Cu8PdMg3 [No. 115] | GGA-PBEsol | lattice constant a: 4.829 Å | lattice constant c: 6.937 Å
WHfN2 [No. 187], (11-20) face, 5.9 Å film | GGA-PBE | surface energy: 1.6 J/m2
ZrHfCs4I8Br4 [No. 12] | GGA-PBEsol | mean distance from I to its nearest neighbour: 2.850 Å | mean distance from Br to its nearest neighbour: 2.588 Å
rock-salt tin telluride [No. 225] | GGA-PBE | calculated gap between filled and empty levels: 0.027 eV
HfTaC2 [R-3m], neutral Ta-on-Hf antisite, 28-atom cell, from the pure elements | MACE-MPA-0 (machine-learned potential) | formation energy: 0.9 eV
Co3Sn2S2 [R-3m], neutral Sn-on-Co antisite, 28-atom cell, from the pure elements | GGA-PBEsol | formation energy: 3.5 eV
CdB4Sn [No. 47] | r²SCAN | lattice constant a: 3.153 Å | lattice constant b: 4.076 Å | lattice constant c: 5.453 Å
AgPtSr2As2 [No. 187], neutral Pt vacancy, 24-atom cell, from the pure elements | GGA-PBE (remark: doubtful: it includes the strain energy of another functional's geometry) | formation energy: 0.9 eV
AlIn2As3 [No. 156] | HSE | calculated widest gap near the Fermi level: 1.009 eV | calculated gap between filled and empty levels: 1.009 eV
WGeSi [Cmcm], neutral W vacancy, 36-atom cell, from the pure elements | PET-MAD-S 1.6 (machine-learned potential) | formation energy: 2.6 eV
PtCo, (11-20)-oriented film, about 8 Å thick ({110} on the underlying cubic axes), with Ir for the outermost Co | r²SCAN | density of states within about 0.2 eV of the Fermi level: 0.908 states/eV per atom | spin polarisation near the Fermi level: -32.95 % | largest spin moment on one atom: 2.127 μB
Bi3SbO4Br4, sheet | DFT-LDA (remark: doubtful) | ionization energy: 6.8 eV
orthorhombic molybdenum digermanide, (010) face, 3.5 Å film | GGA-PBEsol (remark: doubtful: it includes the strain energy of another functional's geometry) | surface energy: 1.9 J/m2
Al2GaInN4 [No. 6] | GGA-PBE | mean distance from Ga to its 4 nearest neighbours: 1.991 Å | mean distance from In to its 4 nearest neighbours: 2.134 Å
Al2Ga3As5 [No. 1], neutral Al vacancy (site 1 of 2), 30-atom cell | GGA-PBEsol (remark: doubtful) | net spin moment of the cell: 1 μB
indium (In), (110)-oriented film, about 10 Å thick | GGA-PBE | density of states within about 0.2 eV of the Fermi level: 0.470 states/eV per atom
Mo4SSeTe6 [Pm], Bi substituting for Mo (site 1 of 4), 1 in 8 | GGA-PBE (remark: doubtful) | net spin moment of the cell: 0.001 μB | largest spin moment on one atom: 0.001 μB
CrB-type nickel monoboride, neutral H interstitial, 24-atom cell, B-rich | DFT-LDA (remark: doubtful: it includes the strain energy of another functional's geometry) | formation energy: 0.9 eV
LaTaO4 [Cmc21], neutral H interstitial, 24-atom cell, from the pure elements | GGA-PBEsol | formation energy: 1.2 eV
rhombohedral BiAlO3 [R3c] | GGA-PBE | mean electron effective mass: 0.41 m_e
W4S7Se [P3m1], Sb substituting for Se, 1 in 4 | PBE+D3(BJ) | lattice constant a: 3.169 Å | lattice constant c: 24.59 Å | mean distance from the doped site to its 3 nearest neighbours: 2.776 Å | change in volume per atom: 0.608 %
BiRb3 [No. 194] | GGA-PBE | lattice constant a: 6.537 Å | lattice constant c: 11.59 Å; vs experiment: a = 6.42, c = 11.46 Å (Na3As type, phase stable below 503 K)
Pt3Ti3Ge2Si [No. 119] | GGA-PBE (remark: doubtful) | mean electron effective mass: 0.55 m_e
NaH2N [No. 70], substitutional C on the N site, 1 in 8 | GGA-PBE | lattice constant a: 8.526 Å | lattice constant b: 8.773 Å | lattice constant c: 11.03 Å | mean distance from the doped site to its 2 nearest neighbours: 1.120 Å | change in volume per atom: 1.870 %
iron arsenic sulfide (FeAsS) [No. 14], (100) face, 5.2 Å film | GGA-PBEsol (remark: doubtful) | calculated band gap: 0.0 eV; vs experiment: bulk FeAsS (P21/c): band gap = 0.78 eV
Rh2NdSi2 [No. 139], neutral Si vacancy, 25-atom cell | GGA-PBEsol | mean outward shift of the defect site's first shell of neighbours: 0.039 Å | largest shift of a host atom: 0.102 Å
D019 Ti3Ga [P63/mmc], Mn substituting for Ti, 1 in 18 | MACE-MPA-0 (machine-learned potential) | substitution energy: 0.2 eV
TlNi2Se2 [No. 139], (101) face, 11.0 Å film | GGA-PBEsol | surface energy: 0.5 J/m2
AlGaO3 [No. 155], neutral Ga vacancy, 40-atom cell | PBE+D3 | net spin moment of the cell: 3 μB | largest spin moment on one atom: 0.462 μB
PbSrTl2I6 [No. 12] | HSE06@PBE | calculated band gap: 3.1 eV
Cd5S3SeTe [No. 160], (11-20) face, 4.2 Å film | r²SCAN | surface energy: 0.3 J/m2
InAlO3 [P1] | r²SCAN | lattice constant a: 3.092 Å | lattice constant b: 6.205 Å | lattice constant c: 6.402 Å